Compound & Case & Theory & Remark & Fermi level, counted upwards from the conduction band minimum, at which the ion takes two electrons and parts into a neutral O vacancy and a distant ion (charge +1) [eV] \\
\hline
single Cl-for-O substitution in amorphous-phase InGaZnO₄ & oxygen site, original nearest neighbors: Ga 1.83 Å, Zn 1.93 Å, Zn 1.96 Å & HISS & a learned potential made the glass; not checked against measurements; one site in one model; includes a lasting rearrangement of the glass & 0.99 \\